## pair of bare W(110) and, as its reference, amorphous SiO2 with 4.1 OH/nm², initial uptake of tris(tert-butoxy)(hydroxy)silane with no inhibitor, at 10 Pa precursor
transition-state theory on optB88-vdW//r2SCAN+rVV10 (no better than guessing on published processes) results
remark: r2SCAN+rVV10 missed its lab check on sticking probabilities; first steps on ideal surfaces, not a film's selectivity; one patch of a glass that a learned potential made; the slab has a lower form; this approach missed its lab check on selectivity
decadic logarithm of the uptake rate ratio r(W(110))/r(SiO2) at 150 °C: 0.0